Simulation summary

Within harmonic transition-state theory on rev-vdW-DF2, the reaction Rh(MeCp)(chd)* → Rh(cyclo[CH2CHCHCHCHCH])(MeCp)* + H* on Rh(111) precovered with 10.2 H per nm² (1.57 nm² cell, chd: 1,3-cyclohexadiene) (remark: this method missed its lab check on clean surfaces' barriers; any barrier to entering the layer is left out; may be too fast, as any rise to the separated fragments isn't counted) is found to have a log10 of the reactive sticking coefficient at 300 °C, neglecting site blocking by the layer of -0.1.
Within r2SCAN meta-GGA, P21/c HfO2 with 12.5% of the cations replaced by Ce (clamped to the polar phase's (001) plane at -2% biaxial strain, in its own lowest orientation, one quasi-random Hf28Ce4O64 cell) (remark: not checked against measurements; the monoclinic phase is strongly distorted) is found to have an orientationally averaged static dielectric constant, clamped cell of 20.3, an out-of-plane static dielectric constant (constant strain, long axis parallel to the film normal, twofold axis perpendicular to it) of 18.1, a direction-averaged optical permittivity of 4.82, a lowest eigenvalue of the clamped static dielectric tensor of 17.5, an intermediate principal static dielectric constant at constant strain of 19.1 and a maximum principal value of the clamped static dielectric tensor (constant strain) of 24.3.
the second transition state in the aqueous oxidation of the Si-P bond of SiH2(OH)-PH2 (a cluster model of phosphorus-doped silicon) by H2O2 with HF (3 further explicit waters, etchant at 1 mol/L, its parts already together, multistep oxidation; at this point: P-O forms, Si-P breaks, O-O breaks and 3 H transfers) was studied in ωB97M-V/SMD//B3LYP-D4, where its Wiberg bond index (WBI) for the Si-P bond to the departing group equals 0.69, its intrinsic atomic orbital partial charge on the central silicon atom equals 1.09 e and its intrinsic atomic orbital (IAO) charge of the departing phosphorus equals -0.21 e.
A surface Cu atom (bonded to H and 9 Cu, and to Si of the adsorbate; 0.1 Å above the adsorbate-free surface's top heavy atom; one of 2 alike) beside intact adsorbed (di-sec-butylamino)silane on clean Cu(111) surface (coverage 1.14 per nm²) was studied in PBEsol ΔSCF on r2SCAN+rVV10 geometries (remark: its lab check passed, but had no case like this), where its Cu 2p3/2 core-level binding energy relative to E_F (calibrated against one experimental peak) equals 933.33 eV and its Cu 2p3/2 chemical shift referenced to the substrate's own Cu 2p3/2 line equals 0.52 eV.
An O atom (bonded to 1 In, 1 Ga and 2 Zn; 3.37 Å from the defect) at two interstitial H from a split H2 (charge 0; as one H on metal and a hydroxyl; the metals nearest to either H are Zn at 1.6 Å, Ga at 2.4 Å, Zn at 2.5 Å, Ga at 2.6 Å and Zn at 2.7 Å) in InGaZnO4 (amorphous, low density, 5.53 g/cm³) was studied in LAK on r2SCAN geometries (remark: such values missed their lab check; a learned potential made the glass), where its ¹⁷O NMR quadrupolar coupling parameter C_Q equals 3.81 MHz.
the reaction Ta(NH3)Cp2* → TaCp2* + NH3* on N-terminated ε-TaN(10-11) was studied in rev-vdW-DF2, where its d_TS(Ta-N), breaking bond equals 3.40 angstrom, its magnitude of the imaginary frequency at the transition state in the rigid-slab approximation equals 85 1/cm, its transition-state net Bader charge of the adsorbate equals -0.78 e and its zero-point vibrational energy correction to the forward reaction barrier equals -0.01 eV.
The etch step CH3Cl(g) → CH3 (on 1 S) + Cl (on 1 Zn) (CH3Cl breaking its C-Cl bond) on bare zinc-blende ZnS(110) (1.22 nm² cell) was studied in ωB97M-V//r2SCAN+rVV10 (remark: not checked against measurements), where its E_ads before reaction (negative = bound) equals -0.58 eV and its ΔE_rxn (separated reactants → product) equals -0.56 eV.
The etch step CH3F(g) → CH3 (on 1 Ge) + F (on 1 Si) (CH3F breaking its C-F bond) on clean Si0.5Ge0.5(100)-p(2×2) with buckled dimers (1.22 nm² cell) was studied in transition-state theory on RPBE//r2SCAN+rVV10 (remark: not checked against measurements; one random arrangement of the alloy), where its log10 reaction rate (s⁻¹ per free site, from gas, 1 Torr, 25 °C) equals -7.2, its log10 reaction rate (s⁻¹ per free site, from gas, 1 Torr, 250 °C) equals -3.2 and its log10 reaction rate (s⁻¹ per free site, from gas, 1 Torr, 600 °C) equals -0.8.
An In atom (bonded to 5 O; 3.01 Å from the defect) at an O vacancy holding one H (charge -1; as H on metal; the missing O was bonded to 1 Ga and 2 Zn; nearest metals Zn at 1.6 Å, Ga at 1.7 Å, Zn at 2.1 Å, Zn at 3.2 Å and Ga at 3.3 Å) in In-Ga-Zn oxide (amorphous, 1:1:2 metal atomic ratio) was studied in r2SCAN meta-GGA (remark: not checked against measurements; a learned potential made the glass; it may ionize in a larger cell; metals trap two of the electrons, and in HSE06 such forms are almost never as stable as charge +1; without the cell's charged background, about 0.2 eV higher per unit of positive charge; with the core hole its sign may differ), where its In 1s binding energy shift without final-state effects, relative to the In average in the defect-free film equals 0.03 eV and its initial-state chemical shift of the In 1s XPS binding energy from the same atom's defect-free value equals -0.07 eV.
the cleavage of CHCHCH* into CHCHC* and H* on the Al/Cu-terminated (101) surface of θ-phase CuAl2 was studied in harmonic transition-state theory on rev-vdW-DF2 (remark: this method missed its lab check on barriers; the surface itself rearranges), where its log₁₀ of the forward rate constant k_f (s⁻¹) at 200 °C equals 1.8, its log₁₀ of the forward rate constant k_f (s⁻¹) at 300 °C equals 3.8, its log₁₀ of the forward rate constant k_f (s⁻¹) at 400 °C equals 5.2 and its log₁₀(k_−1/s⁻¹), reverse step, per site with θ = 1 for each reacting adsorbate, T = 300 °C equals 4.4.
perovskite (BaTiO3)_8 containing 6 Ba-site Y and 6 Ti-site Al (one quasi-random cell, stress-free, space group Cc, pseudocubic axes a ≤ b ≤ c) was studied in r2SCAN+rVV10 (remark: not checked against measurements), where its lattice parameter a equals 3.748 angstrom, its b lattice parameter equals 3.780 angstrom, its lattice parameter c equals 3.780 angstrom and its volume per f.u. equals 53.56 Å^3.
The Ga_P defect in zinc blende InP (space group F-43m) (charge 0, spin 1, about C3v symmetry, nucleus: P with 4 In at 2.53 to 2.56 Å, 4.34 Å from the atom with the most spin, mean of 3 alike) was studied in HSE06 hybrid DFT (remark: the ground state is unsure; the isotropic part lacks core polarization), where its A_iso(³¹P) equals 7.50 MHz and its ³¹P anisotropic hyperfine coupling constant b (A∥ = a + 2b) equals 5.16 MHz.
The Co_Al defect in wurtzite AlN (charge +1, spin 5/2, about C3v symmetry, nucleus: Al with 4 N at 1.89 Å, 4.99 Å from the atom with the most spin) was studied in r2SCAN on HSE06 geometries, where its ²⁷Al C_Q equals 0.86 MHz and its atomic spin population (Voronoi partitioning) equals 0.000 electrons.
N_C with additional H in the near-interface region of SiO2/4H-SiC(11-20) (2.4 Å into the 4H-SiC from interface 1) was studied in HSE06 hybrid DFT (remark: one site in one model; involves a charge that breaks a bond of the interface's own; the passivant doesn't stay bonded at the defect; not checked against measurements), where its E_b(H) at constant q = 0 (vs. free H atom, E_b > 0 means bound) equals 3.12 eV and its energy gain on capture of a neutral H atom from vacuum (Fermi level at the 4H-SiC conduction-band minimum, positive if exothermic) equals 1.97 eV.
the aqueous oxidation of the Si-H bond of SiH2(NH2)-H (a cluster model of hydrogen-rich nitride or polysilazane) by HO2⁻ (3 further explicit waters, etchant at 1 mol/L, multistep oxidation) was studied in ωB97M-V/C-PCM//B3LYP-D4 (remark: this method missed its lab check), where its ΔG of the product complex vs. separated reactants (25 °C) equals -437.5 kJ/mol.
A Ga atom (bonded to 4 O; 3.79 Å from the defect) at an O vacancy holding one H (charge +1; as H on metal; the missing O was bonded to 1 Ga and 3 Zn; nearest metals Ga at 1.7 Å, Zn at 2.0 Å, Zn at 2.3 Å, Zn at 2.4 Å and Zn at 3.4 Å) in amorphous Ga-Zn oxide (Ga:Zn = 1:5) was studied in r2SCAN meta-GGA (remark: such values missed their lab check; a learned potential made the glass), where its ⁷¹Ga quadrupole coupling constant (C_Q) equals 15.6 MHz and its EFG asymmetry parameter η equals 0.67.